DFT results

Task: estimate the PBE+D3(BJ) result for a 2D form of Pt3Te2 in I4/mmm (3-layer slab) (remark: doubtful).
Answer: density of states within about 0.2 eV of the Fermi level 0.429 states/eV per atom

Task: estimate the DFT (PBE) result for ZnAlInSe4 in I-4.
Answer: shear modulus (Hill average) 19.89 GPa, Young's modulus (Hill average) 49.85 GPa, elastic constant C11 50.43 GPa, elastic constant C12 28.79 GPa, elastic constant C13 23.35 GPa and elastic constant C33 51.22 GPa